Calculated properties

Q: What does MACE-MPA-0 (machine-learned potential) give for SnCl₃ (P3̄1m) (remark: doubtful: it includes the strain energy of another functional's geometry)?
A: The formation energy is -0.97 eV/atom.

Q: What does PBE give for GaAlSb₂ (Cm) (+0.8% [001] uniaxial strain)?
A: The theoretical smallest direct gap is 0.396 eV.

Task: estimate the HSE06@PBE result for SnMgO₂ (P4mm).
Answer: theoretical band gap 2.22 eV

Task: estimate the PET-OMat-S (machine-learned potential) result for Hf3Co3Ge2Si (P-6) (remark: without LO-TO splitting).
Answer: highest zone-center phonon frequency 400 cm-1

Task: estimate the WC result for YSc2InN4 (I-4m2).
Answer: hole mass (harmonic mean over directions) 0.329 m_e

Task: estimate the r2SCAN result for Ni₃Cu₃Sn₂ (Pm) (-2% [100] uniaxial strain).
Answer: density of states within about 0.2 eV of the Fermi level 0.460 states/eV per atom, energy relative to the unstrained cell 2.008 meV/atom and uniaxial stress, positive in tension -2.460 GPa

Q: What does HSE06 give for P2Te3 (Pnma) (-1% biaxial strain in the (100) plane)?
A: The theoretical smallest direct gap is 0.607 eV.

Q: What does PET-MAD-S 1.6 (machine-learned potential) give for SnSi₅C₃Ge₃ (P3m1)?
A: The shear modulus (Hill average) is 61.39 GPa, the Young's modulus (Hill average) is 155.4 GPa, the elastic constant C11 is 187.8 GPa, the elastic constant C12 is 59.74 GPa, the elastic constant C13 is 60.50 GPa and the elastic constant C33 is 269.0 GPa.